First-principles data

crystal; functional; remark; result
F-43m CdS(110) on P-4m2 InGaP2(112) [zincblende (110)], fit 2; HSE06 hybrid DFT; not checked against measurements; "valence offset (film less substrate) -1.01 eV; conduction offset (film less substrate) -0.69 eV"
CuAlTe2(110) (I-42d)/ZnTe(110) (F-43m) interface; r2SCAN+rVV10; -; valence offset (film less substrate) 0.39 eV
I-42d ZnGeAs2(110) on P-4m2 InGaAs2(112) [zincblende (110)], fit 2; HSE06 hybrid DFT; not checked against measurements; "valence offset (film less substrate) -0.01 eV; conduction offset (film less substrate) 0.45 eV"
As2Te3(201) (C2/m)/Ba2ZnN2(110) (I4/mmm) interface; r2SCAN+rVV10 with HSE06 band edges; -; "valence offset (film less substrate) -0.27 eV; conduction offset (film less substrate) -0.79 eV"
CuGaTe2(103) (I-42d)/CuAlTe2(103) (I-42d) interface, lattice match 2; r2SCAN+rVV10; not checked against measurements; "valence offset (film less substrate) 0.21 eV; conduction offset (film less substrate) -0.74 eV"
HfSe2(0001) (P-3m1)/Ag3PS4(010) (Pmn21) interface; r2SCAN+rVV10 with HSE06 band edges; -; "valence offset (film less substrate) 0.02 eV; conduction offset (film less substrate) -1.28 eV"
AgGaSe2(110) (I-42d)/CdGeAs2(110) (I-42d) interface; r2SCAN+rVV10 with HSE06 band edges; not checked against measurements; "valence offset (film less substrate) -0.66 eV; conduction offset (film less substrate) 0.28 eV"
MgGeAs2(001) (I-42d)/InN(11-20) (P63mc) interface; r2SCAN+rVV10 with HSE06 band edges; -; "valence offset (film less substrate) 0.98 eV; conduction offset (film less substrate) 1.80 eV"
SnO(001) (P4/nmm)/Bi2Al4O9(010) (Pbam) interface; r2SCAN+rVV10 with HSE06 band edges; -; "valence offset (film less substrate) 2.07 eV; conduction offset (film less substrate) -1.54 eV"
InAs(100) (F-43m)/SnO(001) (P4/nmm) interface; r2SCAN+rVV10 with HSE06 band edges; -; "valence offset (film less substrate) 0.07 eV; conduction offset (film less substrate) 0.12 eV"
CaTe(100) (Fm-3m)/HfS2(0001) (P-3m1) interface; r2SCAN+rVV10 with HSE06 band edges; -; "valence offset (film less substrate) 1.84 eV; conduction offset (film less substrate) 2.02 eV"
SiC(110) (F-43m)/Cr2O3(01-12) (R-3c) interface; r2SCAN+rVV10 with HSE06 band edges; -; "valence offset (film less substrate) 1.79 eV; conduction offset (film less substrate) -0.53 eV"
PbZrO3(001) (Pbam)/BaTiO3(11-20) (R3m) interface; r2SCAN+rVV10 with HSE06 band edges; -; "valence offset (film less substrate) 1.91 eV; conduction offset (film less substrate) 1.78 eV"
InS(101) (Pnnm)/Na2PtO2(011) (Immm) interface; r2SCAN+rVV10 with HSE06 band edges; -; "valence offset (film less substrate) -0.90 eV; conduction offset (film less substrate) -2.20 eV"
CdSe(110) (F-43m)/K2S3(110) (Cmc21) interface; r2SCAN+rVV10 with HSE06 band edges; -; "valence offset (film less substrate) -0.29 eV; conduction offset (film less substrate) -1.27 eV"
CaSe(100) (Fm-3m)/WS2(0001) (P63/mmc) interface; r2SCAN+rVV10 with HSE06 band edges; -; "valence offset (film less substrate) 0.37 eV; conduction offset (film less substrate) 1.71 eV"